First-principles data

With HSE06 + Boltzmann transport with a constant mean free path, we obtain for MnP-type PdSn (r2SCAN-optimized geometry with lattice parameters b < a < c) (remark: the same calculation in r2SCAN missed its lab check; a component's sign depends on the scattering that is assumed) a low-field ordinary Hall constant at 295 K for a field applied along the a direction (positive if hole-like) of 0.240 ×10⁻¹⁰ m³/C, a low-field Hall coefficient R0 for H ∥ b at T = 295 K of -4.83 ×10⁻¹⁰ m³/C, a low-field ordinary Hall coefficient RH at 295 K for B ∥ c of -0.192 ×10⁻¹⁰ m³/C and an ordinary ⟨RH⟩ (295 K, B → 0, orientation average) of -1.59 ×10⁻¹⁰ m³/C.
Calculations on Ru9Zn7Sb8 (#225) (r2SCAN lattice parameters and atomic positions) with PBEsol + Boltzmann transport with a constant mean free path (remark: the same calculation in r2SCAN missed its lab check; the mean Hall coefficient's sign depends on the scattering that is assumed) yield a low-field Hall coefficient R0 at T = 295 K of 3.90 ×10⁻¹⁰ m³/C.
Calculations on Sc5Si3 (#193) (r2SCAN lattice parameters and atomic positions) with LAK + Boltzmann transport with a constant mean free path (remark: the same calculation in r2SCAN missed its lab check) yield a low-field ordinary Hall constant at 295 K for a field applied along the a direction (positive if hole-like) of -3.64 ×10⁻¹⁰ m³/C, a low-field ordinary Hall coefficient RH at 295 K for B ∥ c of -18.8 ×10⁻¹⁰ m³/C and an ordinary ⟨RH⟩ (295 K, B → 0, orientation average) of -8.68 ×10⁻¹⁰ m³/C.
Calculations on Nb3Al2N (#213) (r2SCAN lattice parameters and atomic positions) with LAK + Boltzmann transport with a constant mean free path (remark: the same calculation in r2SCAN missed its lab check) yield a low-field Hall coefficient R0 at T = 295 K of 16.0 ×10⁻¹⁰ m³/C.
Calculations on Li2CuP (#194) (r2SCAN lattice parameters and atomic positions) with r²SCAN + Boltzmann transport with a constant mean free path (remark: this method missed its lab check; the bands' parts of the mean Hall coefficient nearly cancel, so unequal scattering could change even its sign; so anisotropic that a polycrystal's value can lie far from the mean) yield a low-field ordinary Hall constant at 295 K for a field applied along the a direction (positive if hole-like) of -22.6 ×10⁻¹⁰ m³/C, a low-field ordinary Hall coefficient RH at 295 K for B ∥ c of 31.8 ×10⁻¹⁰ m³/C and an ordinary ⟨RH⟩ (295 K, B → 0, orientation average) of -4.47 ×10⁻¹⁰ m³/C.
Calculations on 1T-TiTe2 (P-3m1) (r2SCAN structure) with PBEsol + Boltzmann transport with a constant mean free path (remark: the same calculation in r2SCAN missed its lab check; without dispersion, so weakly bound layers or chains may lie too far apart; the lattice has imaginary phonons at 295 K in one or more functionals; the mean Hall coefficient's sign depends on the scattering that is assumed; so anisotropic that a polycrystal's value can lie far from the mean) yield a low-field ordinary Hall constant at 295 K for a field applied along the a direction (positive if hole-like) of -4.42 ×10⁻¹⁰ m³/C, a low-field ordinary Hall coefficient RH at 295 K for B ∥ c of -0.603 ×10⁻¹⁰ m³/C and an ordinary ⟨RH⟩ (295 K, B → 0, orientation average) of -3.15 ×10⁻¹⁰ m³/C.
Calculations on NiAs2 (#61) (crystal structure from r²SCAN, cell edges a, b, c in order of increasing length) with PBEsol + Boltzmann transport with a constant relaxation time (remark: the same calculation in r2SCAN missed its lab check on Hall coefficients for a constant mean free path; a component's sign depends on the scattering that is assumed) yield a low-field ordinary Hall constant at 295 K for a field applied along the a direction (positive if hole-like) of -14.4 ×10⁻¹⁰ m³/C, a low-field Hall coefficient R0 for H ∥ b at T = 295 K of -7.00 ×10⁻¹⁰ m³/C, a low-field ordinary Hall coefficient RH at 295 K for B ∥ c of -6.26 ×10⁻¹⁰ m³/C and an ordinary ⟨RH⟩ (295 K, B → 0, orientation average) of -9.23 ×10⁻¹⁰ m³/C.
With LAK + Boltzmann transport with a constant mean free path, we obtain for Zr2Au2In (#127) (r2SCAN lattice parameters and atomic positions) (remark: the same calculation in r2SCAN missed its lab check; a component's sign depends on the scattering that is assumed; so anisotropic that a polycrystal's value can lie far from the mean) a low-field ordinary Hall constant at 295 K for a field applied along the a direction (positive if hole-like) of 2.26 ×10⁻¹⁰ m³/C, a low-field ordinary Hall coefficient RH at 295 K for B ∥ c of -3.60 ×10⁻¹⁰ m³/C and an ordinary ⟨RH⟩ (295 K, B → 0, orientation average) of 0.307 ×10⁻¹⁰ m³/C.
With HSE06 + Boltzmann transport with a constant mean free path, we obtain for CaZn5 (#191) (r2SCAN lattice parameters and atomic positions) (remark: the same calculation in r2SCAN missed its lab check) a low-field ordinary Hall constant at 295 K for a field applied along the a direction (positive if hole-like) of 1.75 ×10⁻¹⁰ m³/C, a low-field ordinary Hall coefficient RH at 295 K for B ∥ c of 0.539 ×10⁻¹⁰ m³/C and an ordinary ⟨RH⟩ (295 K, B → 0, orientation average) of 1.34 ×10⁻¹⁰ m³/C.
Calculations on LuAuAl (P-62m) (r2SCAN structure) with PBEsol + Boltzmann transport with a constant relaxation time (remark: the same calculation in r2SCAN missed its lab check on Hall coefficients for a constant mean free path; so anisotropic that a polycrystal's value can lie far from the mean) yield a low-field ordinary Hall constant at 295 K for a field applied along the a direction (positive if hole-like) of 3.84 ×10⁻¹⁰ m³/C, a low-field ordinary Hall coefficient RH at 295 K for B ∥ c of 14.5 ×10⁻¹⁰ m³/C and an ordinary ⟨RH⟩ (295 K, B → 0, orientation average) of 7.38 ×10⁻¹⁰ m³/C.
With r²SCAN with spin–orbit coupling + Boltzmann transport with a constant mean free path, we obtain for La3Ni2B2N3 (I4/mmm) (r2SCAN structure) (remark: the same calculation in r2SCAN missed its lab check; so anisotropic that a polycrystal's value can lie far from the mean) a low-field ordinary Hall constant at 295 K for a field applied along the a direction (positive if hole-like) of -4.24 ×10⁻¹⁰ m³/C, a low-field ordinary Hall coefficient RH at 295 K for B ∥ c of -1.39 ×10⁻¹⁰ m³/C and an ordinary ⟨RH⟩ (295 K, B → 0, orientation average) of -3.29 ×10⁻¹⁰ m³/C.
Calculations on FeB-type ZrSi (crystal structure from r²SCAN, cell edges b, c, a in order of increasing length) with LAK + Boltzmann transport with a constant relaxation time (remark: the same calculation in r2SCAN missed its lab check on Hall coefficients for a constant mean free path; a component's sign depends on the scattering that is assumed) yield a low-field ordinary Hall constant at 295 K for a field applied along the a direction (positive if hole-like) of -13.5 ×10⁻¹⁰ m³/C, a low-field Hall coefficient R0 for H ∥ b at T = 295 K of -27.5 ×10⁻¹⁰ m³/C, a low-field ordinary Hall coefficient RH at 295 K for B ∥ c of -9.44 ×10⁻¹⁰ m³/C and an ordinary ⟨RH⟩ (295 K, B → 0, orientation average) of -16.8 ×10⁻¹⁰ m³/C.
Calculations on Mo3Re2C (P4132) (r2SCAN structure) with LAK + Boltzmann transport with a constant relaxation time (remark: the same calculation in r2SCAN missed its lab check on Hall coefficients for a constant mean free path) yield a low-field Hall coefficient R0 at T = 295 K of -0.624 ×10⁻¹⁰ m³/C.
Calculations on Cu2Al3 (#164) (r2SCAN lattice parameters and atomic positions) with LAK + Boltzmann transport with a constant mean free path (remark: the same calculation in r2SCAN missed its lab check) yield a low-field ordinary Hall constant at 295 K for a field applied along the a direction (positive if hole-like) of 3.19 ×10⁻¹⁰ m³/C, a low-field ordinary Hall coefficient RH at 295 K for B ∥ c of 2.26 ×10⁻¹⁰ m³/C and an ordinary ⟨RH⟩ (295 K, B → 0, orientation average) of 2.88 ×10⁻¹⁰ m³/C.
With LAK + Boltzmann transport with a constant relaxation time, we obtain for CaCu5-type YCu5 (r2SCAN lattice parameters and atomic positions) (remark: the same calculation in r2SCAN missed its lab check on Hall coefficients for a constant mean free path; so anisotropic that a polycrystal's value can lie far from the mean) a low-field ordinary Hall constant at 295 K for a field applied along the a direction (positive if hole-like) of -0.937 ×10⁻¹⁰ m³/C, a low-field ordinary Hall coefficient RH at 295 K for B ∥ c of -4.39 ×10⁻¹⁰ m³/C and an ordinary ⟨RH⟩ (295 K, B → 0, orientation average) of -2.09 ×10⁻¹⁰ m³/C.
Calculations on KAu4Sn2 (#120) (r2SCAN lattice parameters and atomic positions) with HSE06 + Boltzmann transport with a constant mean free path (remark: the same calculation in r2SCAN missed its lab check) yield a low-field ordinary Hall constant at 295 K for a field applied along the a direction (positive if hole-like) of -3.30 ×10⁻¹⁰ m³/C, a low-field ordinary Hall coefficient RH at 295 K for B ∥ c of 9.28 ×10⁻¹⁰ m³/C and an ordinary ⟨RH⟩ (295 K, B → 0, orientation average) of 0.894 ×10⁻¹⁰ m³/C.
With HSE06 + Boltzmann transport with a constant mean free path, we obtain for Rb2Hg7 (#164) (r2SCAN lattice parameters and atomic positions) (remark: the same calculation in r2SCAN missed its lab check) a low-field ordinary Hall constant at 295 K for a field applied along the a direction (positive if hole-like) of -3.01 ×10⁻¹⁰ m³/C, a low-field ordinary Hall coefficient RH at 295 K for B ∥ c of 2.25 ×10⁻¹⁰ m³/C and an ordinary ⟨RH⟩ (295 K, B → 0, orientation average) of -1.26 ×10⁻¹⁰ m³/C.
With HSE06 + Boltzmann transport with a constant relaxation time, we obtain for Zr5Sb3Se (#193) (r2SCAN lattice parameters and atomic positions) (remark: the same calculation in r2SCAN missed its lab check on Hall coefficients for a constant mean free path) a low-field ordinary Hall constant at 295 K for a field applied along the a direction (positive if hole-like) of -1.24 ×10⁻¹⁰ m³/C, a low-field ordinary Hall coefficient RH at 295 K for B ∥ c of 12.0 ×10⁻¹⁰ m³/C and an ordinary ⟨RH⟩ (295 K, B → 0, orientation average) of 3.16 ×10⁻¹⁰ m³/C.
With HSE06 + Boltzmann transport with a constant relaxation time, we obtain for C40 NbSi2 (r2SCAN lattice parameters and atomic positions) (remark: the same calculation in r2SCAN missed its lab check on Hall coefficients for a constant mean free path; the mean Hall coefficient's sign depends on the scattering that is assumed) a low-field ordinary Hall constant at 295 K for a field applied along the a direction (positive if hole-like) of -1.94 ×10⁻¹⁰ m³/C, a low-field ordinary Hall coefficient RH at 295 K for B ∥ c of 2.67 ×10⁻¹⁰ m³/C and an ordinary ⟨RH⟩ (295 K, B → 0, orientation average) of -0.404 ×10⁻¹⁰ m³/C.
Calculations on ZrIr (#63) (structure optimized with r2SCAN, axes chosen so that b > c > a) with HSE06 + Boltzmann transport with a constant relaxation time (remark: the same calculation in r2SCAN missed its lab check on Hall coefficients for a constant mean free path; a component's sign depends on the scattering that is assumed; so anisotropic that a polycrystal's value can lie far from the mean) yield a low-field ordinary Hall constant at 295 K for a field applied along the a direction (positive if hole-like) of 19.1 ×10⁻¹⁰ m³/C, a low-field Hall coefficient R0 for H ∥ b at T = 295 K of -0.356 ×10⁻¹⁰ m³/C, a low-field ordinary Hall coefficient RH at 295 K for B ∥ c of 2.21 ×10⁻¹⁰ m³/C and an ordinary ⟨RH⟩ (295 K, B → 0, orientation average) of 6.97 ×10⁻¹⁰ m³/C.
Calculations on YPt2B (P6222) (r2SCAN structure) with PBEsol + Boltzmann transport with a constant mean free path (remark: the same calculation in r2SCAN missed its lab check; the mean Hall coefficient's sign depends on the scattering that is assumed) yield a low-field ordinary Hall constant at 295 K for a field applied along the a direction (positive if hole-like) of 11.6 ×10⁻¹⁰ m³/C, a low-field ordinary Hall coefficient RH at 295 K for B ∥ c of 8.63 ×10⁻¹⁰ m³/C and an ordinary ⟨RH⟩ (295 K, B → 0, orientation average) of 10.6 ×10⁻¹⁰ m³/C.
With r²SCAN with spin–orbit coupling + Boltzmann transport with a constant mean free path, we obtain for YNi2Si2 (I4/mmm) (r2SCAN structure) (remark: the same calculation in r2SCAN missed its lab check; the mean Hall coefficient's sign depends on the scattering that is assumed) a low-field ordinary Hall constant at 295 K for a field applied along the a direction (positive if hole-like) of 0.458 ×10⁻¹⁰ m³/C, a low-field ordinary Hall coefficient RH at 295 K for B ∥ c of -1.21 ×10⁻¹⁰ m³/C and an ordinary ⟨RH⟩ (295 K, B → 0, orientation average) of -0.097 ×10⁻¹⁰ m³/C.
With PBEsol + Boltzmann transport with a constant relaxation time, we obtain for 3R-Ta2CS2 (R-3m) (r2SCAN structure) (remark: the same calculation in r2SCAN missed its lab check on Hall coefficients for a constant mean free path; without dispersion, so weakly bound layers or chains may lie too far apart; so anisotropic that a polycrystal's value can lie far from the mean) a low-field ordinary Hall constant at 295 K for a field applied along the a direction (positive if hole-like) of 2.58 ×10⁻¹⁰ m³/C, a low-field ordinary Hall coefficient RH at 295 K for B ∥ c of -3.04 ×10⁻¹⁰ m³/C and an ordinary ⟨RH⟩ (295 K, B → 0, orientation average) of 0.704 ×10⁻¹⁰ m³/C.
Calculations on hcp Ca (P63/mmc) (r2SCAN structure) with HSE06 + Boltzmann transport with a constant mean free path (remark: the same calculation in r2SCAN missed its lab check; the mean Hall coefficient's sign depends on the scattering that is assumed) yield a low-field ordinary Hall constant at 295 K for a field applied along the a direction (positive if hole-like) of -0.738 ×10⁻¹⁰ m³/C, a low-field ordinary Hall coefficient RH at 295 K for B ∥ c of -0.803 ×10⁻¹⁰ m³/C and an ordinary ⟨RH⟩ (295 K, B → 0, orientation average) of -0.760 ×10⁻¹⁰ m³/C.
Calculations on Nb4NiSi (#124) (r2SCAN lattice parameters and atomic positions) with PBEsol + Boltzmann transport with a constant mean free path (remark: the same calculation in r2SCAN missed its lab check; so anisotropic that a polycrystal's value can lie far from the mean) yield a low-field ordinary Hall constant at 295 K for a field applied along the a direction (positive if hole-like) of 1.88 ×10⁻¹⁰ m³/C, a low-field ordinary Hall coefficient RH at 295 K for B ∥ c of 5.99 ×10⁻¹⁰ m³/C and an ordinary ⟨RH⟩ (295 K, B → 0, orientation average) of 3.25 ×10⁻¹⁰ m³/C.
With HSE06 + Boltzmann transport with a constant mean free path, we obtain for NiSi2P3 (#44) (structure optimized with r2SCAN, axes chosen so that b > c > a) (remark: the same calculation in r2SCAN missed its lab check; so anisotropic that a polycrystal's value can lie far from the mean) a low-field ordinary Hall constant at 295 K for a field applied along the a direction (positive if hole-like) of 101 ×10⁻¹⁰ m³/C, a low-field Hall coefficient R0 for H ∥ b at T = 295 K of 7.11 ×10⁻¹⁰ m³/C, a low-field ordinary Hall coefficient RH at 295 K for B ∥ c of 8.23 ×10⁻¹⁰ m³/C and an ordinary ⟨RH⟩ (295 K, B → 0, orientation average) of 38.8 ×10⁻¹⁰ m³/C.
Calculations on Y5Ru2 (#15) (crystal structure from r²SCAN, cell edges b, c, a in order of increasing length) with r²SCAN + Boltzmann transport with a constant mean free path (remark: this method missed its lab check; the bands' parts of the mean Hall coefficient nearly cancel, so unequal scattering could change even its sign) yield an ordinary ⟨RH⟩ (295 K, B → 0, orientation average) of -6.90 ×10⁻¹⁰ m³/C.
With PBEsol + Boltzmann transport with a constant relaxation time, we obtain for Y2CoGa8 (#123) (r2SCAN lattice parameters and atomic positions) (remark: the same calculation in r2SCAN missed its lab check on Hall coefficients for a constant mean free path; so anisotropic that a polycrystal's value can lie far from the mean) a low-field ordinary Hall constant at 295 K for a field applied along the a direction (positive if hole-like) of -1.90 ×10⁻¹⁰ m³/C, a low-field ordinary Hall coefficient RH at 295 K for B ∥ c of -3.34 ×10⁻¹⁰ m³/C and an ordinary ⟨RH⟩ (295 K, B → 0, orientation average) of -2.38 ×10⁻¹⁰ m³/C.
With PBEsol + Boltzmann transport with a constant mean free path, we obtain for YIrGe (#62) (r2SCAN-optimized geometry with lattice parameters b < a < c) (remark: the same calculation in r2SCAN missed its lab check; the mean Hall coefficient's sign depends on the scattering that is assumed) a low-field ordinary Hall constant at 295 K for a field applied along the a direction (positive if hole-like) of 4.15 ×10⁻¹⁰ m³/C, a low-field Hall coefficient R0 for H ∥ b at T = 295 K of 2.04 ×10⁻¹⁰ m³/C, a low-field ordinary Hall coefficient RH at 295 K for B ∥ c of -7.22 ×10⁻¹⁰ m³/C and an ordinary ⟨RH⟩ (295 K, B → 0, orientation average) of -0.346 ×10⁻¹⁰ m³/C.
Calculations on Lu6Ni2Sn (#71) (crystal structure from r²SCAN, cell edges a, b, c in order of increasing length) with LAK + Boltzmann transport with a constant relaxation time (remark: the same calculation in r2SCAN missed its lab check on Hall coefficients for a constant mean free path) yield a low-field ordinary Hall constant at 295 K for a field applied along the a direction (positive if hole-like) of -3.90 ×10⁻¹⁰ m³/C, a low-field Hall coefficient R0 for H ∥ b at T = 295 K of 8.77 ×10⁻¹⁰ m³/C, a low-field ordinary Hall coefficient RH at 295 K for B ∥ c of 7.10 ×10⁻¹⁰ m³/C and an ordinary ⟨RH⟩ (295 K, B → 0, orientation average) of 3.99 ×10⁻¹⁰ m³/C.
With HSE06 + Boltzmann transport with a constant relaxation time, we obtain for Zr5CSb3 (#193) (r2SCAN lattice parameters and atomic positions) (remark: the same calculation in r2SCAN missed its lab check on Hall coefficients for a constant mean free path) a low-field ordinary Hall constant at 295 K for a field applied along the a direction (positive if hole-like) of -3.77 ×10⁻¹⁰ m³/C, a low-field ordinary Hall coefficient RH at 295 K for B ∥ c of -26.5 ×10⁻¹⁰ m³/C and an ordinary ⟨RH⟩ (295 K, B → 0, orientation average) of -11.4 ×10⁻¹⁰ m³/C.
Calculations on LuNi4B (P6/mmm) (r2SCAN structure) with HSE06 + Boltzmann transport with a constant relaxation time (remark: the same calculation in r2SCAN missed its lab check on Hall coefficients for a constant mean free path; a component's sign depends on the scattering that is assumed; so anisotropic that a polycrystal's value can lie far from the mean) yield a low-field ordinary Hall constant at 295 K for a field applied along the a direction (positive if hole-like) of 2.33 ×10⁻¹⁰ m³/C, a low-field ordinary Hall coefficient RH at 295 K for B ∥ c of 3.48 ×10⁻¹⁰ m³/C and an ordinary ⟨RH⟩ (295 K, B → 0, orientation average) of 2.71 ×10⁻¹⁰ m³/C.